DFT results

PBE predicts that CdMgZn3O5 (Cm) has a hole mass (harmonic mean over directions) of 0.506 m_e and an energy of mixing from CdZn4O5 and CdMg4O5 in the Cm structure of -3.982 meV/atom.

PET-MAD-S 1.6 (machine-learned potential) gives the (1 1 1) face of PtCu3 (Pm-3m) (4.3 Å film) a surface energy of 1.7 J/m2.

WC predicts that a (110) film of CdO (about 9 Å thick) has an ionization energy of 5.8 eV.

PBEsol gives a neutral Al vacancy (site 2 of 2) in InAl2P3 (P3m1) (24-atom cell) a calculated widest gap near the Fermi level of 1.228 eV and a calculated gap between filled and empty levels of 0.000 eV.